Compound & Symmetry & Method & Computed E$_{g}$ [eV] \\
\hline
Cr5Ir4 & I4/mmm & DFT-HSE06 & 0.00 \\
Ga3BNP3 & Cm & TPSS & 0.62 \\